{"formula": "monoclinic ordered In0.5Al1.5O3", "sg": "No. 12", "xc": "r2SCAN meta-GGA", "E_f [eV per atom]": -2.88}
{"formula": "hexagonal ruthenium gallium germanide Ru3GaGe2", "sg": "No. 191", "xc": "MACE-MPA-0 (machine-learned potential)", "volume per atom [Å^3/atom]": 16.9}